| formula | space group | case | functional | remark | result |
|---|---|---|---|---|---|
| CoTeS | - | phosphorus atom occupying a sulfur lattice site (PS) in a sheet, 1-in-12 replacement | PBEsol | - | calculated gap between the highest occupied and lowest unoccupied levels 0.000 eV |
| Cu2CdGeTe4 | I-42m | antimony atom occupying a copper lattice site (SbCu), 1-in-8 replacement | HSE06 | - | calculated gap between the highest occupied and lowest unoccupied levels 0.000 eV |
| scheelite-type BaWO4 | - | ruthenium atom occupying a tungsten lattice site (RuW), 1-in-8 replacement | PBEsol | - | calculated gap between the highest occupied and lowest unoccupied levels 0.621 eV |
| Zr4S7Se | P3m1 | tantalum atom occupying a zirconium lattice site (TaZr) (site 2 of 4), 1-in-12 replacement | HSE06+D3(BJ) | - | calculated gap between the highest occupied and lowest unoccupied levels 0.000 eV |
| Cs2CoSiO4 | Cmc21 | boron atom occupying a silicon lattice site (BSi), 1-in-4 replacement | HISS | - | calculated gap between the highest occupied and lowest unoccupied levels 3.526 eV; total spin moment ms of the cell 13 μ_B; maximum site-projected spin moment 3.022 μ_B |
| In2Ga3AsSb4 | Cm | neutral vacancy on the gallium sublattice (VGa) (site 3 of 3), 30 atoms/cell | optPBE-vdW | doubtful: the moment doesn't fit the electron count, so bands are partly filled on this k-mesh | calculated gap between the highest occupied and lowest unoccupied levels 0.000 eV |
| Sc2InF7 | Cmmm | neutral vacancy on the fluorine sublattice (VF) (site 2 of 3), 30 atoms/cell | HISS | - | calculated gap between the highest occupied and lowest unoccupied levels 1.763 eV; total spin moment ms of the cell 1 μ_B; maximum site-projected spin moment 0.084 μ_B |
| laitakarite (Bi4Se3) | R-3m | cadmium atom occupying a bismuth lattice site (CdBi) (3-fold site), 1-in-16 replacement | TM | - | calculated gap between the highest occupied and lowest unoccupied levels 0.000 eV |
| alpha-NiMoO4 | C2/m | Mn substituting for Ni (site 1 of 2), 1 in 4 | PBEsol+SOC | - | calculated gap between the highest occupied and lowest unoccupied levels 0.000 eV |
| Na3Bi | P-3c1 | silicon atom occupying a bismuth lattice site (SiBi), 1-in-6 replacement | HSE06 | - | calculated gap between the highest occupied and lowest unoccupied levels 0.000 eV; total spin moment ms of the cell 1 μ_B |
| CrN2 | P63/mmc | neutral vacancy on the chromium sublattice (VCr), 54 atoms/cell | PBEsol | - | calculated gap between the highest occupied and lowest unoccupied levels 0.000 eV |
| Hf3Ti2Se10 | - | tantalum atom occupying a hafnium lattice site (TaHf) (site 2 of 2) in a sheet, 1-in-6 replacement | PBEsol | - | calculated gap between the highest occupied and lowest unoccupied levels 0.000 eV |
| CdHgSeTe | P3m1 | - | LDA | - | calculated gap between the highest occupied and lowest unoccupied levels 0.000 eV |
| In2GaAsSb2 | I-4m2 | - | HSE06 | - | calculated gap between the highest occupied and lowest unoccupied levels 0.184 eV |
| CdSn3Se4 | R-3m | - | HSE06 | - | calculated gap between the highest occupied and lowest unoccupied levels 0.156 eV |
| Hg5S2Te3 | F222 | bismuth atom occupying a tellurium lattice site (BiTe) (site 1 of 2), 1-in-9 replacement | r2SCAN | - | calculated gap between the highest occupied and lowest unoccupied levels 0.000 eV |
| In7GaP7Sb | Cm | neutral In-on-P antisite (site 1 of 7), 32-atom cell | r2SCAN-L | - | calculated gap between the highest occupied and lowest unoccupied levels 0.000 eV |
| Hg4Zn2Se3Te3 | Pm | antimony atom occupying a tellurium lattice site (SbTe) (next to 4 Hg), 1-in-6 replacement | PBEsol | doubtful: the moment doesn't fit the electron count, so bands are partly filled on this k-mesh | calculated gap between the highest occupied and lowest unoccupied levels 0.000 eV |
| hexagonal WSi2 | P6222 | strontium atom occupying a tungsten lattice site (SrW), 1-in-9 replacement | r2SCAN | - | calculated gap between the highest occupied and lowest unoccupied levels 0.000 eV |
| Cu2InGaSe2Te2 | C2 | - | PBEsol | - | calculated gap between the highest occupied and lowest unoccupied levels 0.000 eV |
| GaAl3As4 | R3m | neutral As vacancy (site 6 of 8), 48-atom cell | HSE06 | - | calculated gap between the highest occupied and lowest unoccupied levels 0.000 eV |
| Sr2SnO4 | P42/ncm | iridium atom occupying a strontium lattice site (IrSr), 1-in-8 replacement | CAM-B3LYP | - | calculated gap between the highest occupied and lowest unoccupied levels 4.968 eV; total spin moment ms of the cell 1 μ_B; maximum site-projected spin moment 0.705 μ_B |
| Cd5Hg3Te8 | P-4 | sulfur atom occupying a tellurium lattice site (STe) (next to 2 Cd and 2 Hg), x_S = 6.25% | LDA | - | calculated gap between the highest occupied and lowest unoccupied levels 0.000 eV |
| LiNbO3-type ZnPbO3 | - | neutral vacancy on the zinc sublattice (VZn), 40 atoms/cell | PBEsol+D3 | - | calculated gap between the highest occupied and lowest unoccupied levels 0.000 eV |
| MoTlOI4 | P1 | neutral iodine-on-thallium antisite defect (ITl), 28 atoms/cell | N12 | not the ground state | calculated gap between the highest occupied and lowest unoccupied levels 0.000 eV |
| ilmenite CdSnO3 | R-3 | Sc substituting for Sn, 1 in 8 | RS-DDH | - | calculated gap between the highest occupied and lowest unoccupied levels 0.000 eV; total spin moment ms of the cell 1 μ_B; maximum site-projected spin moment 0.169 μ_B |
| Cu15IrAl16O32 | R-3m | - | r2SCAN | - | calculated gap between the highest occupied and lowest unoccupied levels 0.000 eV |
| Sn2Ge4SeTe5 | Pm | neutral Te vacancy (site 5 of 5), 48-atom cell | r2SCAN | - | calculated gap between the highest occupied and lowest unoccupied levels 0.000 eV |
| In2Ge2O7 | Fd-3m | phosphorus atom occupying an oxygen lattice site (PO) (2-fold site), 1-in-28 replacement | HSE06 | doubtful: the k-points may have missed a band edge, or a crossing of bands | calculated gap between the highest occupied and lowest unoccupied levels 0.362 eV |
| Hg3Zn3Se2Te4 | Cm | neutral Se-on-Te antisite (next to 3 Hg and 1 Zn), 36-atom cell | LDA | doubtful: the k-points may have missed a band edge, or a crossing of bands | calculated gap between the highest occupied and lowest unoccupied levels 0.086 eV |
| Ga8As5Sb3 | Pmm2 | neutral arsenic-on-gallium antisite defect (AsGa) (site 1 of 6), 32 atoms/cell | r2SCAN | - | calculated gap between the highest occupied and lowest unoccupied levels 0.000 eV |
| chalcopyrite CdSnAs2 | - | tungsten atom occupying a cadmium lattice site (WCd), 1-in-8 replacement | r2SCAN | - | calculated gap between the highest occupied and lowest unoccupied levels 0.000 eV |